Simulation summary

Q: What does r2SCAN meta-GGA give for BeMnO2 (I-42d) (on the lattice of BeMgO2)?
A: The elastic constant C44 is 110.4 GPa, the max. atomic spin moment ms is 4.430 μB, the νH is 0.363, the polycrystalline longitudinal sound velocity is 8.201 km s⁻¹, the transverse acoustic velocity vT in polycrystalline form is 3.803 km s⁻¹ and the elastic Debye temperature θD is 612.3 K.